DFT results

Formula, Symmetry, Case, Method, Remark, Result
Ag2Cu3Al, P2/m, "(001) surface, 13.1 Å film", HSE12, -, electron work function 4.6 eV
NiPt₂Co₄Fe₃, "P4mm, No. 99", "neutral Ni-site vacancy (V_Ni), 40-atom cell, chemical potentials of the pure elements", GGA-PBEsol, -, ΔE_f 1.2 eV
Mg2GeO4, Pbam, -, LAK, doubtful: it includes the strain energy of another functional's geometry, E_form -2.6 eV atom⁻¹
chromium silicon telluride, "R-3, No. 148", "two-dimensional crystal, layer count 1", LDA, -, highest spin magnetic moment among all atomic sites 2.854 μB
GaPdLa, "P-6m2, No. 187", "Pt on the Pd site (Pt_Pd), 16.7% Pt substitution", HSE, -, density of electronic states g(E) within roughly 0.4 eV on either side of the Fermi level 0.599 states/eV per atom
AlInPt₂Mg₄, "P-6m2, No. 187", -, SevenNet-0 (machine-learned potential), -, lowest optical-branch frequency at the BZ center (negative for an imaginary mode) 54.63 1/cm
ZrSSe, Pnma, "neutral F interstitial, 24-atom cell, from the pure elements", GGA-PBEsol, -, ΔE_f -2.4 eV
Fe₃Pt₂Si₂, "C2/m, No. 12", -, GGA-PBEsol, -, cell volume per atom 12 A^3/atom
BiCuBaAs, "P4/nmm, No. 129", "(100)-oriented surface, slab thickness = 10.9 Å", LDA, -, density of electronic states g(E) within roughly 0.2 eV on either side of the Fermi level 0.737 states/eV per atom
NiFr₂O₂, "I4/mmm, No. 139", "N on the O site (N_O), site fraction 1/10", GGA-PBEsol, doubtful, calculated largest energy gap near the Fermi level 0.660 eV
Hf3S2Se2Te2, C2, -, GLLB-SC, -, direction-averaged hole mass m_h (harmonic mean) 0.303 m_e
WMoZrO₈, "Cc, No. 9", -, SCAN, doubtful, direction-averaged hole mass m_h (harmonic mean) 2.189 m_e